DFT results

Crystal & Space group & Functional & Remark & ΔE_mix vs. Immm Nb3Co4Ge4 and Immm Zr3Co4Ge4 [meV atom⁻¹] \\
\hline
ZrNb2Co4Ge4 & Immm & SG4 & doubtful: it includes the strain energy of another functional's geometry & -17.63 \\